Computed values

crystal	symmetry	system	method	result
SnSrSe₂	C2/c, no. 15	-	r²SCAN+rVV10	net magnetic moment μ 0.00 Bohr magnetons per atom
Os₃Mo	Pmm2, no. 25	-	DFT (r2SCAN)	enthalpy of formation -0.01 eV per atom
TlHf₃N	Cmcm, no. 63	spin-orbit: if heavy	the Boltzmann equation for a metal (on r²SCAN's electron-phonon coupling, with PBEsol's spin-orbit correction)	ρph(300 K) from r2SCAN with any SOC correction 37.27 μΩ·cm; phonon-limited resistivity along the most conductive direction at 300 K 19.50 μΩ·cm; electrical resistivity anisotropy ratio (max/min) 5.41; electron λ_mfp (300 K, r2SCAN, any SOC correction applied) 4.9 nm; Drude relaxation time at 300 K (r2SCAN, with any spin-orbit correction) 10.1 fs; r2SCAN resistivity of a square wire of width 8 nm at 300 K, including any spin-orbit correction 26.4 μΩ·cm
HfTa9Nb2C6	Cm	-	DFT (r2SCAN)	net magnetic moment μ 0.00 Bohr magnetons per atom
Pt4ZnSi3	Pmn21	-	DFT (r2SCAN)	bulk resistivity at room temperature 46.5 μΩ·cm
BiAgBa₂	Fm-3m, no. 225	-	r²SCAN+rVV10	ρ_calc 6.76 g/cm³; E_compound − E_competing phases 48 meV/atom; cohesive energy 3.33 eV per atom
Fe3Ni2	I4/mmm	-	DFT (r2SCAN)	mean atomic volume 11.3 Å³ per atom
BaIr2B2	I4/mmm	-	DFT (r2SCAN)	incompressibility 109 GPa
Bi₂Mg₂K	I4/mmm, no. 139	-	r²SCAN+rVV10	net magnetic moment μ 0.00 Bohr magnetons per atom
Lu₂Pb₂O₇	Fd-3m, no. 227	temperature: 300	Boltzmann equation in PET-MAD, on a structure that the potential relaxed and DFT didn't	MLIP-BTE fraction of phonon thermal conductivity arising from intermode tunneling at 300 K 17.08 %; relative weight of the four-phonon channel in the scattering of phonons that carry heat, from MLIP-based Boltzmann transport at 300 K 8.2 %; MFP below which phonons contribute 50% of κ_lat at 300 K (ML potential, BTE) 26.9 nm; 300 K lattice thermal conductivity (LTC) along a from the Peierls–Boltzmann equation using a machine-learned potential 3.19 W/(m K); phononic thermal conductivity κph parallel to the crystallographic b axis at 300 K from the BTE with a machine learning potential (MLP) 3.19 W/(m K); lattice thermal conductivity κL in the c direction at 300 K from the phonon BTE with a machine learning interatomic potential 3.19 W/(m K)
Sn₅TlRh₄TiSc₄Li₅	I-4, no. 82	-	DFT (r2SCAN)	modulus of rigidity (G) 55 GPa; modulus of elasticity in tension 139 GPa
zinc pertechnetate	P-3, no. 147	-	vdW-DF3-opt2	net magnetic moment μ 0.00 Bohr magnetons per atom